Relaxed structures from a DFT study of an O vacancy holding one H in amorphous In-Sn-Zn oxide (In:Sn:Zn = 4:1:1)

They can include metastable forms and reference structures, such as a clean host or a free molecule. Learned potentials proposed many of the starting structures, and made any amorphous part.

A periodic cell (HIn40O89Sn10Zn10, charge +1), relaxed in r2SCAN:
150
Lattice="12.619 0 0 0 12.619 0 0 0 12.619" pbc="T T T"
O 9.692 8.317 0.236
Zn 2.228 1.022 0.334
O 11.774 2.758 0.32
In 11.45 4.89 0.266
O 3.48 5.91 0.295
O 7.6 10.11 0.416
O 9.496 0.564 0.562
O 3.429 9.905 0.819
In 12.535 11.172 0.792
In 3.938 7.925 0.967
In 2.468 4.245 1.06
O 11.787 6.848 1.065
O 9.627 4.625 1.21
O 6.606 5.306 1.219
O 3.846 0.645 1.358
O 10.558 10.838 1.528
O 7.22 2.453 1.551
O 4.28 3.413 1.755
O 1.682 2.321 1.857
O 12.05 0.426 1.974
Zn 10.159 7.893 2.1
Sn 12.298 2.39 2.249
In 3.557 11.368 2.232
Sn 10.046 12.585 2.398
In 7.524 10.314 2.544
O 1.238 11.053 2.536
Sn 6.015 4.062 2.63
O 2.099 7.864 2.733
O 5.48 10.715 2.742
O 11.937 4.259 2.808
O 1.96 5.272 2.824
In 0.281 6.735 2.799
O 4.775 7.786 2.844
O 8.04 12.395 2.812
Sn 3.638 1.886 2.963
O 9.781 1.936 3.155
In 9.782 4.551 3.301
O 9.33 9.335 3.264
Sn 7.602 1.698 3.44
O 9.655 6.595 3.447
O 12.127 8.698 3.387
O 3 0.177 3.847
O 5.572 2.148 3.76
O 7.731 3.832 3.821
Sn 1.378 9.398 3.828
In 3.513 6.538 3.957
In 0.758 12.537 4.038
O 5.033 5.021 4.077
O 7.021 8.991 4.145
Sn 5.09 9.329 4.194
O 3.198 10.192 4.202
O 12.542 1.856 4.258
O 10.599 12.17 4.333
In 10.872 10.068 4.43
O 2.777 2.865 4.532
In 1.118 4.375 4.505
O 12.487 6.112 4.754
In 8.62 7.837 4.78
O 0.206 10.716 5.072
In 10.247 1.543 5.217
O 8.046 1.411 5.41
O 9.947 3.802 5.424
In 4.292 3.813 5.63
O 2.766 5.465 5.634
O 4.621 7.799 5.555
O 1.569 8.36 5.584
O 5.299 10.758 5.685
In 3.584 11.942 5.743
O 7.613 6.324 5.784
O 10.368 8.578 5.938
O 1.522 0.15 6.126
In 7.933 4.33 6.105
Zn 0.834 1.948 6.243
In 12.312 7.61 6.234
O 0.551 3.856 6.426
O 6.118 3.457 6.737
O 4.384 1.057 6.765
O 11.42 1.731 6.887
In 6.543 1.323 7.018
In 6.276 7.386 6.997
In 3.2 8.486 6.96
O 7.744 8.924 6.961
Zn 6.618 10.439 7.001
In 11.166 4.276 7.096
In 0.725 10.979 7.146
O 2.835 10.585 7.292
In 1.797 5.26 7.555
O 3.483 3.805 7.66
O 12.091 6.067 7.707
O 12.331 9.21 7.774
O 6.807 12.049 7.928
O 9.103 4.59 8.041
In 9.62 8.974 7.989
O 2.167 7.237 8.249
O 4.949 8.528 8.193
Sn 3.316 1.768 8.322
O 7.984 1.769 8.448
O 1.343 2.141 8.35
O 6.559 5.881 8.426
O 9.894 10.954 8.369
O 12.58 12.118 8.748
Sn 12.039 1.459 8.774
H 9.373 7.334 8.784
In 5.224 4.397 8.858
In 8.575 12.415 8.998
O 11.429 3.445 9.122
Zn 0.955 8.571 9.141
Zn 3.504 10.995 9.113
Zn 8.304 6.015 9.291
O 4.879 2.408 9.417
In 9.288 2.998 9.423
O 3.074 0.244 9.572
O 1.362 4.896 9.602
Zn 12.079 5.837 9.644
O 10.276 1.036 9.7
Zn 11.353 10.887 9.748
O 1.681 10.293 9.823
O 4.327 5.755 10.218
In 5.03 8.296 10.26
Zn 1.307 12.325 10.317
O 7.069 9.082 10.406
O 0.455 7.377 10.57
O 10.611 9.281 10.599
O 4.539 10.396 10.603
O 0.186 1.44 10.71
In 1.103 3.254 10.792
In 2.31 6.258 10.96
O 8.273 11.918 11.021
O 7.804 5.967 11.203
O 10.905 6.01 11.166
In 6.4 10.947 11.339
O 3.174 8.085 11.357
In 4.774 2.023 11.484
O 8.945 2.707 11.468
O 6.142 3.603 11.604
O 11.341 11.75 11.605
In 10.896 1.212 11.778
Sn 11.554 7.939 11.845
In 2.246 9.912 11.775
O 5.929 0.388 11.875
O 2.817 2.614 11.872
In 5.411 5.534 12.047
In 7.775 7.967 12.025
In 9.597 10.594 12.203
O 0.964 4.788 12.271
O 5.697 7.63 12.308
O 1.56 11.999 12.269
In 7.705 1.189 12.451
In 8.048 4.306 12.591
O 0.299 9.295 12.584

A periodic cell (HIn40O89Sn10Zn10, charge +1), relaxed in HSE06:
150
Lattice="12.619 0 0 0 12.619 0 0 0 12.619" pbc="T T T"
O 0.272 9.292 0.033
O 9.676 8.237 0.25
Zn 2.314 0.99 0.305
O 11.816 2.765 0.331
In 11.497 4.873 0.289
O 3.518 5.944 0.325
O 7.624 10.114 0.415
O 9.493 0.662 0.571
O 3.395 9.852 0.829
In 12.52 11.198 0.814
In 4.041 7.924 0.946
In 2.513 4.274 1.088
O 11.808 6.818 1.099
O 9.658 4.614 1.21
O 6.612 5.292 1.191
O 3.868 0.596 1.392
O 10.524 10.882 1.523
O 7.204 2.462 1.617
O 1.733 2.319 1.819
O 4.291 3.399 1.758
O 12.013 0.439 1.964
Zn 10.08 7.77 2.093
Sn 12.379 2.368 2.241
In 3.56 11.332 2.237
Sn 10.018 0.009 2.39
In 7.536 10.312 2.54
Sn 6.03 4.051 2.607
O 1.241 11.057 2.551
O 5.479 10.658 2.708
O 1.935 5.278 2.823
In 0.289 6.774 2.833
O 2.098 7.862 2.839
O 8.012 12.399 2.79
O 11.934 4.19 2.858
O 4.777 7.78 2.851
Sn 3.651 1.867 2.956
O 9.718 1.93 3.228
O 9.323 9.275 3.232
In 9.777 4.465 3.299
O 12.145 8.72 3.414
Sn 7.563 1.676 3.476
O 9.616 6.511 3.477
O 5.555 2.146 3.774
O 7.711 3.827 3.848
O 3.032 0.167 3.858
Sn 1.373 9.419 3.869
O 5.028 5.016 4.038
In 3.511 6.536 3.951
O 7.026 8.999 4.148
In 0.827 12.528 4.058
O 12.613 1.809 4.223
Sn 5.095 9.321 4.191
O 3.204 10.19 4.201
O 10.498 12.144 4.314
In 10.851 10.073 4.376
O 2.78 2.875 4.494
In 1.106 4.388 4.504
O 12.494 6.14 4.772
In 8.607 7.816 4.759
O 0.173 10.752 5.072
In 10.165 1.476 5.269
O 7.99 1.369 5.431
O 9.914 3.765 5.467
In 4.282 3.815 5.584
O 2.759 5.46 5.622
O 4.603 7.819 5.566
O 1.536 8.43 5.641
O 5.3 10.761 5.657
O 7.602 6.352 5.825
In 3.592 11.925 5.753
O 10.349 8.598 5.914
O 1.568 0.13 6.136
In 7.907 4.354 6.083
Zn 0.781 1.929 6.212
In 12.298 7.645 6.245
O 0.499 3.866 6.407
O 6.099 3.482 6.72
O 4.394 1.029 6.769
O 11.453 1.523 6.835
In 6.247 7.422 7.003
In 3.18 8.486 6.98
O 7.702 8.949 6.957
Zn 6.635 10.503 6.959
In 6.525 1.344 7.064
In 11.129 4.354 7.069
In 0.726 10.991 7.142
O 2.836 10.581 7.318
In 1.775 5.232 7.542
O 3.451 3.779 7.611
O 12.043 6.109 7.709
O 12.34 9.234 7.789
In 9.573 8.994 7.927
O 6.835 12.071 7.939
O 9.04 4.616 8.043
O 2.145 7.202 8.23
O 4.907 8.509 8.22
Sn 3.294 1.75 8.276
O 1.334 2.12 8.285
O 8.012 1.767 8.435
O 9.88 10.934 8.4
O 6.458 5.935 8.455
Sn 12.035 1.45 8.744
In 5.178 4.388 8.775
H 9.369 7.4 8.783
O 12.593 12.11 8.771
O 11.372 3.41 8.977
In 8.594 12.425 9.012
Zn 0.964 8.569 9.144
Zn 8.243 6.021 9.245
Zn 3.487 11.026 9.154
O 4.911 2.384 9.313
In 9.292 3.004 9.398
O 3.056 0.279 9.574
O 1.31 4.886 9.592
O 10.29 1.044 9.707
Zn 12.102 5.878 9.653
Zn 11.348 10.88 9.76
O 1.704 10.278 9.871
O 4.215 5.461 10.286
In 5.065 8.439 10.272
Zn 1.296 12.326 10.34
O 7.095 9.139 10.417
O 0.478 7.403 10.614
O 4.61 10.486 10.616
O 0.18 1.5 10.674
O 10.633 9.306 10.706
In 1.183 3.25 10.808
In 2.326 6.247 10.951
O 8.32 11.93 11.025
O 7.826 6.001 11.171
O 10.962 6.001 11.206
O 3.215 8.079 11.294
In 4.826 2.046 11.365
O 8.975 2.776 11.448
In 6.457 11.017 11.36
O 6.21 3.575 11.629
O 11.355 11.786 11.627
In 10.913 1.234 11.777
O 2.88 2.557 11.825
In 2.18 9.845 11.818
O 5.992 0.456 11.861
Sn 11.556 7.927 11.893
In 5.408 5.497 12.018
In 7.793 7.989 11.988
O 5.722 7.6 12.244
In 9.612 10.613 12.207
O 1.036 4.772 12.277
O 1.556 11.979 12.284
In 7.713 1.318 12.482
In 8.103 4.398 12.55

A periodic cell (In40O90Sn10Zn10), relaxed in r2SCAN:
150
Lattice="12.619 0 0 0 12.619 0 0 0 12.619" pbc="T T T"
Zn 2.188 1.073 0.341
O 11.796 2.796 0.297
In 11.432 4.936 0.267
O 3.482 5.924 0.262
O 9.67 8.354 0.275
O 7.602 10.167 0.421
O 9.51 0.56 0.541
O 3.482 9.946 0.827
In 12.567 11.184 0.784
In 2.466 4.264 1.019
In 3.9 7.938 0.991
O 11.776 6.888 1.098
O 9.619 4.622 1.216
O 3.839 0.686 1.336
O 6.628 5.329 1.254
O 7.238 2.446 1.524
O 10.6 10.852 1.542
O 4.288 3.438 1.749
O 12.078 0.463 1.939
O 1.682 2.359 1.879
Zn 10.143 7.893 2.111
Sn 12.294 2.428 2.247
In 3.587 11.407 2.237
Sn 10.082 12.608 2.382
In 7.536 10.331 2.544
O 1.253 11.07 2.537
Sn 6.027 4.068 2.638
O 2.115 7.876 2.693
O 11.94 4.301 2.775
O 1.988 5.277 2.821
In 0.305 6.732 2.792
O 5.504 10.774 2.793
O 8.084 12.404 2.809
O 4.761 7.812 2.864
Sn 3.64 1.915 2.956
O 9.825 1.953 3.123
In 9.789 4.574 3.309
O 9.339 9.362 3.265
Sn 7.628 1.706 3.423
O 12.164 8.698 3.387
O 9.667 6.614 3.464
O 5.591 2.146 3.73
O 3.022 0.198 3.839
O 7.751 3.816 3.806
Sn 1.408 9.402 3.817
In 3.529 6.548 3.98
In 0.742 12.543 4.028
O 5.046 5.028 4.081
O 7.027 8.96 4.095
Sn 5.113 9.347 4.212
O 3.216 10.207 4.198
O 12.556 1.883 4.25
O 10.693 12.2 4.305
In 10.905 10.084 4.389
O 2.81 2.875 4.549
In 1.168 4.394 4.524
O 12.513 6.114 4.74
In 8.634 7.859 4.798
O 0.234 10.697 5.066
In 10.29 1.578 5.197
O 8.097 1.369 5.378
O 9.995 3.813 5.402
In 4.345 3.812 5.641
O 4.655 7.789 5.569
O 1.628 8.335 5.563
O 2.785 5.48 5.66
O 7.63 6.29 5.722
O 5.294 10.73 5.736
In 3.596 11.952 5.742
O 10.41 8.611 5.89
O 1.524 0.133 6.084
In 7.972 4.314 6.147
Zn 0.884 1.95 6.239
In 12.338 7.618 6.203
O 0.589 3.854 6.429
O 6.178 3.363 6.66
O 4.401 1.028 6.812
O 11.429 1.753 6.895
O 7.749 8.895 6.944
In 6.579 1.257 6.986
In 6.317 7.327 6.973
In 3.247 8.509 6.963
In 11.219 4.257 7.127
In 0.737 10.986 7.135
Zn 6.428 10.29 7.226
O 2.846 10.596 7.3
O 3.559 3.809 7.634
In 1.803 5.286 7.602
O 12.242 6.047 7.683
O 12.387 9.201 7.747
In 9.64 9.009 7.92
O 9.177 4.478 7.999
O 6.793 11.989 7.962
O 5.071 8.64 8.153
O 1.373 2.081 8.273
O 6.636 5.756 8.322
O 2.269 7.277 8.31
O 7.994 1.715 8.443
Sn 3.353 1.808 8.359
O 9.941 10.969 8.373
O 12.603 12.114 8.748
Sn 12.073 1.452 8.77
O 9.751 7.194 8.784
In 5.182 4.457 8.951
In 8.579 12.382 8.993
Zn 1.004 8.607 9.145
Zn 3.511 11.032 9.114
O 11.516 3.42 9.174
Zn 8.318 6.065 9.298
In 9.313 2.952 9.408
Zn 11.443 6.427 9.434
O 4.841 2.482 9.519
O 3.109 0.269 9.599
O 1.852 4.757 9.622
O 10.303 1.021 9.704
O 1.694 10.328 9.835
Zn 11.378 10.912 9.776
O 4.488 6.015 10.201
In 5.025 8.273 10.258
Zn 1.339 12.364 10.323
O 7.054 9.095 10.412
O 0.356 7.385 10.487
O 4.526 10.387 10.604
O 0.232 1.458 10.704
O 10.644 9.372 10.708
In 0.992 3.354 10.785
In 2.268 6.315 10.914
O 8.265 11.932 11.023
O 7.726 5.978 11.225
O 10.824 6.105 11.258
In 6.385 10.956 11.349
O 3.139 8.11 11.38
O 8.931 2.718 11.452
In 4.73 2.064 11.594
O 6.094 3.652 11.644
O 11.38 11.793 11.628
In 10.93 1.236 11.776
In 2.305 9.972 11.779
O 5.916 0.411 11.866
O 2.756 2.671 11.912
Sn 11.565 7.985 11.9
In 7.783 7.989 12.028
In 5.448 5.617 12.08
In 9.606 10.639 12.227
O 0.927 4.874 12.265
O 1.589 12.024 12.278
In 7.716 1.181 12.42
O 5.697 7.713 12.375
In 8.037 4.309 12.595
O 0.364 9.299 12.604

A periodic cell (HIn40O89Sn10Zn10, charge +1), relaxed in r2SCAN:
150
Lattice="12.619 0 0 0 12.619 0 0 0 12.619" pbc="T T T"
O 0.398 9.281 0.008
O 9.861 8.484 0.112
O 11.897 2.693 0.24
Zn 2.376 0.994 0.295
O 3.537 5.934 0.31
In 11.464 4.843 0.377
O 7.68 10.056 0.523
O 9.562 0.505 0.593
O 3.459 9.939 0.846
In 12.588 11.146 0.827
In 3.933 7.956 1.01
In 2.551 4.296 1.122
O 9.598 4.464 1.166
O 6.656 5.252 1.173
O 11.77 6.833 1.159
O 3.929 0.624 1.38
O 7.179 2.36 1.58
O 4.34 3.4 1.743
O 10.667 10.882 1.683
O 1.794 2.331 1.812
O 12.098 0.458 2.039
Zn 10.195 7.935 2.063
Sn 12.442 2.411 2.22
In 3.601 11.365 2.277
Sn 10.102 0.017 2.505
Sn 6.055 4.059 2.628
O 11.887 4.267 2.648
In 7.518 10.29 2.593
O 1.265 11.028 2.55
O 2.069 7.822 2.688
O 8.091 12.357 2.826
O 1.962 5.235 2.906
In 0.263 6.662 2.897
O 4.728 7.831 2.904
O 5.507 10.782 2.887
Sn 3.676 1.877 2.97
O 9.721 1.922 3.277
In 9.739 4.462 3.272
O 9.639 6.529 3.331
O 9.353 9.305 3.258
Sn 7.537 1.625 3.474
O 12.127 8.627 3.451
O 3.005 0.174 3.841
O 5.56 2.142 3.804
O 7.719 3.781 3.846
Sn 1.391 9.356 3.817
In 3.5 6.553 4.01
In 0.75 12.531 4.031
O 5.051 5.03 4.066
O 7.012 8.878 4.075
O 0.127 1.973 4.208
O 3.203 10.168 4.243
Sn 5.121 9.348 4.288
O 10.648 12.191 4.429
In 10.868 10.043 4.462
O 2.868 2.854 4.567
In 1.195 4.303 4.596
In 8.637 7.763 4.692
O 12.434 5.984 4.821
O 0.219 10.667 5.044
In 10.047 1.49 5.377
O 7.906 1.266 5.451
O 9.912 3.76 5.475
O 1.62 8.204 5.51
O 4.607 7.786 5.604
In 4.358 3.825 5.662
O 2.807 5.43 5.696
In 3.573 11.921 5.726
O 7.633 6.313 5.773
O 5.314 10.773 5.801
O 10.325 8.52 5.921
O 1.521 0.106 6.081
Zn 0.819 1.91 6.222
In 7.932 4.34 6.169
In 12.3 7.585 6.234
O 0.555 3.835 6.498
O 4.397 0.989 6.816
O 11.445 1.62 6.845
O 6.148 3.428 6.797
O 7.54 8.998 6.881
In 6.245 7.359 6.965
In 3.149 8.454 6.988
In 11.173 4.329 7.085
In 0.71 10.984 7.112
In 6.471 1.265 7.177
O 2.806 10.556 7.267
Zn 6.242 10.322 7.434
In 1.821 5.21 7.633
O 3.524 3.794 7.731
O 12.52 9.155 7.69
O 12.144 6.062 7.77
In 9.297 8.702 7.944
O 9.095 4.609 8.088
O 8.202 1.606 8.23
O 1.358 2.04 8.237
O 4.974 8.673 8.192
Sn 3.327 1.777 8.348
O 2.25 7.175 8.344
O 6.585 5.904 8.409
O 9.84 10.714 8.427
O 6.629 11.915 8.493
Sn 12.071 1.463 8.742
O 12.55 12.097 8.726
In 5.305 4.395 8.938
In 8.709 12.313 8.983
O 11.412 3.413 9.073
Zn 3.403 11 9.06
Zn 8.378 6.249 9.213
Zn 0.945 8.532 9.187
O 5.024 2.326 9.327
In 9.289 2.956 9.384
O 3.076 0.256 9.598
O 10.321 1.002 9.713
O 1.383 4.786 9.692
Zn 12.132 5.777 9.704
Zn 11.354 10.845 9.688
H 10.552 8.453 9.824
O 1.628 10.293 9.853
O 4.386 5.838 10.204
In 5.025 8.36 10.285
Zn 1.302 12.313 10.303
O 11.102 9.024 10.39
O 7.032 9.22 10.355
O 0.574 7.293 10.629
O 4.445 10.449 10.558
O 0.213 1.406 10.671
In 6.344 11.246 10.725
In 2.396 6.243 10.941
In 1.035 3.241 11.015
O 8.322 11.97 11.057
O 7.875 6.157 11.182
O 10.999 5.972 11.255
In 4.849 2.137 11.426
O 8.903 2.691 11.424
O 6.164 3.778 11.371
O 3.209 8.104 11.394
O 11.3 11.605 11.599
O 5.969 0.487 11.761
In 10.944 1.131 11.76
O 2.883 2.618 11.847
In 2.33 9.962 11.771
Sn 11.74 7.851 11.972
In 7.782 8.164 12.022
In 5.464 5.652 12.051
O 5.725 7.719 12.336
O 1.55 12.023 12.276
In 8.099 4.418 12.426
O 0.995 4.815 12.408
In 7.746 1.169 12.5
In 9.536 10.762 12.457

A periodic cell (HIn40O89Sn10Zn10, charge +1), relaxed in HSE06:
150
Lattice="12.619 0 0 0 12.619 0 0 0 12.619" pbc="T T T"
O 0.37 9.274 0.04
O 9.873 8.458 0.109
Zn 2.433 0.951 0.267
O 11.902 2.679 0.27
O 3.572 5.972 0.341
In 11.521 4.815 0.398
O 9.544 0.545 0.604
O 7.714 10.018 0.56
O 3.443 9.872 0.842
In 12.569 11.15 0.848
In 4.07 7.946 0.986
In 2.581 4.321 1.142
O 9.636 4.481 1.167
O 6.661 5.265 1.164
O 11.798 6.806 1.177
O 3.934 0.569 1.403
O 7.188 2.379 1.629
O 4.348 3.384 1.727
O 10.639 10.91 1.684
O 1.824 2.324 1.782
O 12.075 0.447 2.063
Zn 10.152 7.881 2.05
Sn 12.49 2.378 2.214
In 3.6 11.319 2.274
Sn 10.076 0.036 2.515
Sn 6.068 4.05 2.595
In 7.53 10.289 2.616
O 1.28 11.022 2.556
O 11.891 4.2 2.689
O 2.076 7.822 2.808
O 8.062 12.367 2.827
Sn 3.684 1.858 2.946
O 1.937 5.243 2.89
In 0.271 6.71 2.923
O 4.746 7.829 2.911
O 5.502 10.724 2.858
O 9.349 9.27 3.248
O 9.682 1.911 3.327
In 9.744 4.426 3.263
O 9.615 6.49 3.348
Sn 7.52 1.622 3.501
O 12.139 8.665 3.464
O 3.039 0.163 3.846
O 5.551 2.149 3.796
O 7.712 3.794 3.857
Sn 1.386 9.377 3.867
O 5.045 5.026 4.017
In 3.504 6.554 3.994
In 0.825 12.528 4.033
O 7.021 8.895 4.115
O 0.178 1.923 4.188
O 3.21 10.166 4.247
Sn 5.125 9.341 4.294
In 10.848 10.05 4.444
O 10.525 12.155 4.434
O 2.863 2.866 4.506
In 1.18 4.32 4.575
In 8.638 7.75 4.692
O 12.447 6.024 4.829
O 0.195 10.718 5.041
In 10 1.442 5.413
O 7.866 1.28 5.476
O 9.898 3.741 5.504
In 4.34 3.823 5.59
O 4.595 7.8 5.618
O 1.579 8.28 5.581
O 2.795 5.43 5.664
In 3.582 11.911 5.733
O 7.633 6.337 5.825
O 5.311 10.775 5.784
O 10.316 8.536 5.912
O 1.563 0.099 6.094
In 7.922 4.351 6.124
Zn 0.77 1.896 6.2
In 12.281 7.617 6.252
O 0.511 3.843 6.459
O 4.412 0.976 6.815
O 11.454 1.461 6.814
O 6.122 3.479 6.774
O 7.531 9.027 6.913
In 6.238 7.409 6.98
In 3.143 8.462 7.008
In 11.143 4.379 7.066
In 0.712 10.995 7.11
In 6.458 1.299 7.217
O 2.803 10.555 7.282
Zn 6.256 10.375 7.416
O 3.478 3.757 7.644
In 1.79 5.193 7.601
O 12.518 9.18 7.712
O 12.109 6.084 7.765
In 9.289 8.715 7.951
O 9.009 4.615 8.091
O 8.199 1.609 8.241
O 1.337 2.046 8.208
O 4.957 8.712 8.209
Sn 3.3 1.762 8.3
O 2.252 7.138 8.323
O 6.446 6.011 8.492
O 9.826 10.718 8.458
O 6.644 11.952 8.499
Sn 12.058 1.449 8.722
O 12.565 12.089 8.749
In 5.239 4.395 8.778
O 11.351 3.38 8.953
In 8.723 12.326 8.998
Zn 3.38 11.018 9.086
O 5.022 2.341 9.248
Zn 8.329 6.251 9.182
Zn 0.95 8.524 9.192
In 9.278 2.964 9.371
O 3.042 0.279 9.566
O 10.326 1.005 9.714
O 1.327 4.779 9.657
Zn 12.151 5.798 9.711
Zn 11.348 10.836 9.705
H 10.569 8.446 9.835
O 1.648 10.273 9.89
O 4.241 5.389 10.313
In 5.078 8.523 10.294
Zn 1.289 12.313 10.326
O 11.14 8.994 10.394
O 7.061 9.311 10.396
O 4.481 10.545 10.576
O 0.193 1.45 10.652
O 0.608 7.298 10.668
In 6.359 11.349 10.719
In 2.41 6.221 10.924
In 1.126 3.223 10.982
O 8.332 12.007 11.069
O 7.914 6.179 11.173
In 4.889 2.207 11.338
O 11.052 5.952 11.29
O 3.271 8.086 11.288
O 8.974 2.731 11.423
O 6.29 3.72 11.477
O 11.281 11.62 11.621
O 6.004 0.573 11.748
In 10.934 1.154 11.76
O 2.923 2.536 11.796
In 2.278 9.882 11.8
In 5.47 5.594 12.012
Sn 11.74 7.832 11.99
In 7.813 8.176 11.995
O 5.758 7.672 12.254
O 1.538 11.989 12.287
In 8.155 4.48 12.424
O 1.057 4.767 12.391
In 7.754 1.278 12.508
In 9.513 10.806 12.478

A periodic cell (HIn40O89Sn10Zn10, charge +1), relaxed in r2SCAN:
150
Lattice="12.619 0 0 0 12.619 0 0 0 12.619" pbc="T T T"
O 9.639 7.635 0.131
O 0.373 9.356 0.052
Zn 2.511 0.993 0.302
O 12.124 2.713 0.256
O 3.714 5.925 0.313
In 11.639 4.829 0.456
O 7.875 10.036 0.461
O 9.551 0.649 0.566
In 12.6 11.259 0.827
O 6.87 5.143 0.925
O 3.489 9.915 0.854
In 4.016 7.943 1.006
In 2.725 4.311 1.137
O 11.891 6.838 1.091
O 9.755 4.371 1.243
O 4.008 0.59 1.425
O 10.633 10.932 1.619
O 7.097 2.272 1.688
O 1.925 2.35 1.816
O 4.452 3.348 1.773
Zn 9.985 7.495 2.014
O 12.111 0.497 2.053
Sn 12.599 2.411 2.262
In 3.656 11.344 2.286
Sn 10.087 0.078 2.457
Sn 6.211 4.082 2.464
In 7.618 10.241 2.528
O 1.257 11.019 2.552
O 12.028 4.255 2.699
O 2.189 7.835 2.701
O 5.588 10.741 2.831
O 8.11 12.322 2.828
O 2.079 5.259 2.903
In 0.374 6.674 2.853
O 4.89 7.844 2.884
Sn 3.729 1.845 3.01
O 9.411 9.092 3.092
O 9.689 1.91 3.332
In 9.778 4.269 3.315
O 9.644 6.332 3.476
O 12.23 8.556 3.53
Sn 7.444 1.537 3.562
O 2.969 0.156 3.84
Sn 1.456 9.363 3.814
O 7.69 3.716 3.86
O 5.155 4.995 3.939
O 5.503 1.998 4.001
In 3.66 6.547 3.98
In 0.729 12.49 4.06
O 0.188 1.948 4.237
O 7.142 9.028 4.21
O 3.268 10.17 4.21
Sn 5.208 9.372 4.287
In 10.867 10.009 4.269
O 10.662 12.155 4.366
O 2.87 2.86 4.592
In 1.311 4.393 4.634
In 8.689 7.744 4.717
O 12.531 6.019 4.812
O 0.202 10.626 5.043
In 9.987 1.383 5.415
O 7.885 1.148 5.501
O 9.871 3.691 5.461
O 1.654 8.243 5.527
In 4.488 3.761 5.556
O 4.626 7.818 5.58
O 2.982 5.424 5.712
O 7.594 6.343 5.747
In 3.537 11.881 5.719
O 5.301 10.764 5.826
O 10.328 8.589 5.864
O 1.487 0.078 6.099
In 7.909 4.373 6.141
In 12.296 7.688 6.095
Zn 0.849 1.956 6.16
O 0.593 3.995 6.552
O 4.366 0.947 6.728
O 11.455 1.689 6.803
O 6.17 3.41 6.766
In 11.16 4.233 6.993
In 6.238 7.402 6.967
In 3.138 8.439 7
O 7.569 9.003 7.043
In 0.639 10.966 7.125
In 6.424 1.278 7.276
O 2.742 10.535 7.287
Zn 6.292 10.367 7.423
In 2.018 5.16 7.677
O 12.419 9.129 7.714
O 3.577 3.742 7.784
O 11.621 6.204 7.792
O 9.087 4.628 8.028
H 10.763 6.64 8.003
O 1.36 2.046 8.12
In 9.382 8.79 8.07
O 8.243 1.661 8.202
O 4.903 8.646 8.19
Sn 3.311 1.696 8.255
O 6.554 5.861 8.3
O 2.07 7.167 8.302
O 9.898 10.798 8.45
O 6.642 11.954 8.499
Sn 12.084 1.488 8.71
O 12.518 12.107 8.747
O 11.432 3.459 8.966
In 5.32 4.363 8.962
Zn 8.338 6.261 9.048
In 8.74 12.391 8.977
O 5.128 2.101 9.088
Zn 3.297 10.977 9.083
Zn 0.808 8.467 9.227
In 9.295 3.035 9.392
O 3.024 0.263 9.612
O 10.337 1.114 9.73
O 1.297 4.829 9.694
Zn 11.943 5.5 9.806
Zn 11.353 10.838 9.811
O 1.507 10.242 9.895
O 4.321 5.979 10.117
In 4.944 8.338 10.272
O 6.958 9.293 10.278
Zn 1.23 12.327 10.347
O 0.249 1.495 10.605
O 0.106 7.233 10.624
O 4.38 10.448 10.561
In 6.311 11.292 10.675
O 5.915 3.799 10.982
In 2.324 6.246 10.978
O 7.738 6.216 10.966
O 10.518 9.447 10.962
O 8.293 12.089 11.02
In 1.112 3.257 11.074
In 4.825 2.039 11.17
O 10.686 5.151 11.225
O 8.819 2.83 11.417
O 3.067 8.094 11.399
O 11.448 11.879 11.648
O 5.966 0.499 11.774
In 10.972 1.317 11.769
O 2.949 2.603 11.826
In 2.326 9.996 11.803
In 5.596 5.649 11.901
In 7.796 8.247 11.881
Sn 11.562 8.095 12.047
In 8.672 4.849 12.225
O 5.734 7.751 12.262
In 9.591 10.955 12.294
O 1.628 12.054 12.287
O 1.164 4.892 12.41
In 7.713 1.342 12.496
